LAK on r2SCAN geometries predicts that an O atom (bonded to 2 In, 1 Ga and 1 Zn at 1.90 to 2.26 Å) in low-density amorphous InGaZnO4 (5.24 g/cm³) (defect-free, melt-quenched sample 5) (remark: such values missed their lab check; a learned potential made the glass) has a C_Q (e²qQ/h) of ¹⁷O of -1.99 MHz. r2SCAN on HSE06 geometries predicts that a vacancy of Ga in β-Ga2O3 (C2/m) (charge -2, spin 1/2, on the Ga site with 4 O at a mean 1.84 Å, about Cs symmetry, nucleus: Ga with 6 O at 1.87 to 2.21 Å, part of the defect, 6.55 Å from the atom with the most spin) (remark: the state is in doubt) has a ⁶⁹Ga quadrupole coupling constant of -36.7 MHz and a Voronoi spin population of the atom of 0.000 electrons. r²SCAN predicts that the H_i-Sr_Hf associate in monoclinic HfO2 (total magnetic moment 1 μB for q = 0 and 0 μB for q = -1) (remark: one charge is never the lowest (negative U); such energies were too low in their lab check) has a photon energy of vertical emission on electron capture at charge 0, if radiative of 2.90 eV. harmonic transition-state theory on RPBE//rev-vdW-DF2 gives the reaction Ru(C6H6)(chd)* + O* → Ru(cyclo[CH2CHCHCHCHCH])(C6H6)* + OH* on Ru(10-15) (chd: 1,3-cyclohexadiene) a lg(kf/s⁻¹) at 200 °C, site-normalised, unit coverages of -3.8, a lg(kf/s⁻¹) at 300 °C, site-normalised, unit coverages of -0.8, a lg(kf/s⁻¹) at 400 °C, site-normalised, unit coverages of 1.3 and a base-10 logarithm of the per-site reverse rate constant in s⁻¹ at 300 °C and unit coverages of -15.6. dielectric-dependent range-separated hybrid r2SCAN gives free-standing monolayer 1T-PtS2 (remark: such values missed their lab check) a valence band maximum vs. vacuum of -7.26 eV. rev-vdW-DF2//r2SCAN+rVV10 predicts that the reaction O(surface) + H2S(g) → S(surface) + H2O(g) on initially bare bixbyite In2O3(111), after replacing 1.7 O per nm² by S (1.78 nm² cell) (remark: not checked against measurements) has an integral reaction energy at this coverage, averaged from zero coverage of -1.23 eV and a ΔEr averaged over the coverage interval starting at 0.6 nm⁻² and ending at this coverage of -1.22 eV. r2SCAN+rVV10 predicts that the reaction Si-CH3 + HF → Si-F + CH4 of one molecule with one Si-CH3 bond in organosilica glass (SiCOH) with Si:CH3 = 3:2 (model composition Si27C18O45H54) (one site picked for a low-lying TS, d(Si–C) = 1.83 Å, attacked Si bound to 3 O + 1 C, leaving C to 3 H + 1 Si, ∠Si–C–X = 110°, 111°, 113°) (remark: this method missed its lab check on reaction energies; the glass is a bond-switching model) has a net reaction energy (zero at infinitely separated molecule and glass, byproduct evolved as free gas, exothermic negative) of -1.56 eV. transition-state theory on rev-vdW-DF2//r2SCAN+rVV10 gives the reaction OH* + BuSH → SBu* + H2O (BuSH = butanethiol) on amorphous WO3 with 4.1 OH/nm² (model of the native oxide on W) (at a gas pressure of 10 Pa, in a 1.46 nm² simulation cell) (remark: this method missed its lab check on sticking probabilities; an upper limit; from a constrained structure, not a true saddle; one patch of a glass that a learned potential made; with estimated vibrations) an Arrhenius activation energy referenced to the adsorbed state at 250 °C of 1.32 eV, a common logarithm of the forward reaction rate coefficient (per second, from the adsorbed state) at 250 °C of 0.2 and a base-10 logarithm of the reactive sticking coefficient, 250 °C of -10.3. LDA predicts that wurtzite-type GaN with calcium substituted on 8.33% and tin on 8.33% of the cation sites (zero pressure, one Ga40Ca4Sn4N48 SQS, single-domain state) (remark: not checked against measurements) has a piezoelectric constant e33 of 1.05 C/m², a piezoelectric constant e31 of -0.50 C/m², a piezoelectric constant e15 of -0.37 C/m² and a substrate-clamped piezoelectric coefficient (e31,f) of -0.84 C/m². r2SCAN+rVV10 predicts that the etch step *AlCl2 + Cl2(g) → *AlCl2-Cl + Cl (on 1 Al and 1 N) (Cl2 splitting its Cl-Cl bond; once the site has reacted with 2 Cl2) on adsorbate-free AlN(10-10) (0.93 nm² surface cell) has a zero-point correction to the adsorption energy before reaction of 0.03 eV. r²SCAN predicts that the F-H pair (F off-centre on a vacant Al site and interstitial H) in Al (Fm-3m) (108-site supercell, 2.19 Å apart, sharing 2 host neighbours, F beside 3 Al, H beside 4 Al) has a closest H-Al contact of 1.81 Å. CCSD(T)//ωB97X-D3(BJ) gives the unimolecular decomposition of ZrF2Cl2(g) to ZrF2Cl(g) and Cl(g) (remark: not checked against measurements) a D_0 of 5.00 eV. r2SCAN+rVV10 predicts that a bilayer of H-MoSTe (S-Mo-Te from the bottom) on WSe2 in AbA BcB stacking (sites lettered from the bottom, anions in capitals, strained to a common lattice) (remark: not checked against measurements) has an interlayer distance between facing atomic planes of 3.104 Å, a potential step (top vacuum minus bottom vacuum) of 1342.7 mV, a rigid-layer shear mode frequency of 16.9 cm-1, an interlayer breathing frequency ωLB in the rigid-layer model of 27.9 cm-1 and an interlayer charge transfer (electrons moved from the lower to the upper layer) of 6.11 ×10¹² cm⁻². r2SCAN-D4//ωB97X-D3(BJ) predicts that dissociative ionization of gaseous MoBr(CO)3 by electron impact to give MoBr(CO)2 + CO⁺ + 2 e⁻ (remark: not checked against measurements; a ground state's spin is unsure) has a reaction threshold energy from thermochemistry at 0 K of 16.00 eV. ωB97X-D3(BJ) gives gaseous In(OEt)⁻ (doublet, anion of: ethoxoindium) a Hirshfeld charge on In of -0.43 e, a Hirshfeld charge on the ethoxy ligand of -0.57 e, a Hirshfeld Nα − Nβ for the In atom of 0.91 and a Hirshfeld spin population on the ethoxy ligand of 0.09. HISS predicts that interstitial oxygen near the interface between amorphous SiO2 and amorphous InGaZnO4 in model 2 (a-InGaZnO4, distance to interface 2 = 1.1 Å, q = +2: bonds to 2 In + 1 Zn, q = -2: bonds to 2 In + 1 Zn) (remark: one site in one model; the glass itself may hold the carrier; the defect moves or rebonds away from this site; the same calculation in HSE06 missed its lab check) has a +2/+1 CTL referenced to the VBM of amorphous InGaZnO4 of 0.90 eV. rev-vdW-DF2 gives the loss of one H atom from adsorbed C2H2 to the Ir(211) surface, leaving CHC* and H* (remark: this method missed its lab check) a forward barrier Ea,fwd, referenced to the adsorbed reactant of 0.50 eV and an energy of the activated complex relative to the reactant in the gas phase of -2.92 eV. PBE0-D3(BJ) gives the gas-phase reaction YCl2(NCO) → YCl2 + NCO a r(Y-N), leaving ligand, reactant geometry of 2.123 Å, a Σ(Wiberg-Mayer bond orders) to the leaving ligand of 0.77, a relaxed force constant of the bond that breaks of 247 N/m, a net Bader charge on the leaving group in the reactant of -0.75 e and a vertical electronic dissociation energy (unrelaxed fragments) of 515 kJ/mol. PBE0-D3(BJ)//ωB97X-D3(BJ) gives the gas-phase dissociative ionization e⁻ + Zr(MeCp)2Me(OMe) → Zr(MeCp)Me(OMe) + MeCp⁺ + 2 e⁻ (remark: not checked against measurements; a ground state's spin is unsure) a reaction threshold energy from thermochemistry at 0 K of 11.70 eV. ωB97M-V//ωB97X-D3(BJ) predicts that gaseous SnF3(NCMe) (name: (acetonitrile)trifluorotin) (remark: not checked against measurements) has an adiabatic EA with the anion optimized to a complex of weakly interacting fragments of 4.28 eV. RPBE + Boltzmann transport gives γ-TiAl (P4/mmm, tetragonal) (remark: the same calculation in r2SCAN missed its lab check) an EMFP at 295 K, ∥ a (ρλ product / phonon-limited resistivity) of 5.16 nm, a c-axis electron mean free path at 295 K, ρλ/ρph of 3.56 nm, a current-weighted electron mean free path along the a axis at 295 K of 5.53 nm and a current-weighted electron mean free path along the c axis at 295 K of 5.06 nm. PBE0-D3(BJ) predicts that the gas-phase reaction ZnH(NH2) → ZnH + NH2 has a r(Zn-N), leaving ligand, reactant geometry of 1.805 Å, a Σ(Wiberg-Mayer bond orders) to the leaving ligand of 0.48, a relaxed force constant of the bond that breaks of 298 N/m, a net Bader charge on the leaving group in the reactant of -0.55 e and a vertical electronic dissociation energy (unrelaxed fragments) of 364 kJ/mol. r2SCAN + a Boltzmann size-effect model gives ScRu3C (Pm-3m, cubic) ((111) single crystal, transport along [10-1], fully diffuse surface scattering (p = 0)) (remark: not checked against measurements; its bulk resistivity comes from a calculation that missed its lab check) a ρ_film (5 nm, 295 K) of 25.1 μΩ-cm, a ρ_film (10 nm, 295 K) of 19.1 μΩ-cm and a ρ_film (20 nm, 295 K) of 16.0 μΩ-cm. rev-vdW-DF2//r2SCAN+rVV10 gives the etch step (*Si)2(*SiH)SiH + HF(g) + H2O(g) → (*Si)2(*SiH)SiF + H2(g) + H2O(g) (HF replacing H, with H2O as the proton's relay) on Si(100)-(2×1), with one H on each dimer atom (1.18 nm² cell) (remark: r2SCAN+rVV10 missed its lab check on barriers) an activation energy from the adsorbed state of 1.03 eV, a transition-state energy relative to the separated reactants of 0.37 eV, a reverse reaction barrier with the products still adsorbed of 1.72 eV and an effective barrier including desorption, defined as the largest rise from any state to a later state of 1.03 eV.